DFT-r2SCAN gives a Si-for-Ga substitution in UPtGa in P-62m (16.7% Si) a DOS within ~0.4 eV of EF of 0.973 states/eV per atom, a spin polarization near the Fermi level of 60.35 %, a total spin magnetic moment of the cell of 14.99 μB and a largest atomic spin magnetic moment of 2.232 μB.
rVV10 gives a two-dimensional structure of ThOPo in P4/nmm (2 layers) an energy of cleavage of 0.47 J m⁻².
OFR2 gives Co4IrPtPd2Si4 in I-42m (remark: doubtful: it includes the strain energy of another functional's geometry) a formation energy per atom of -0.41 eV per atom.
DFT-HSE06 predicts that the IrNiCu2 (1 1 0) surface in P4mm (3.7 Å film) has a net magnetization of 0.58 μ_B/atom.
DFT-r2SCAN gives a Zr-for-Ta substitution (site 3 of 3) in ordered TaW0.8Mo0.2 in P4/mmm (1 in 20) a DOS within ~0.4 eV of EF of 0.778 states/eV per atom.
DFT-r2SCAN predicts that the TlSe-type In0.5Ga0.5Te (1 0 0) surface (4.1 Å film) has a ⟨dNN⟩ of 2.840 Å, a distance between the top and bottom atomic planes of the slab of 2.824 Å and a minimum distance between any two atoms of 2.655 Å.
DFT-HSE06 gives BaNiGe in Pnma a DOS within ~0.4 eV of EF of 0.418 states/eV per atom.
vdW-DF-C09 gives RbAu2AsS4 in I222 a directionally averaged hole effective mass (harmonic mean) of 0.835 m₀.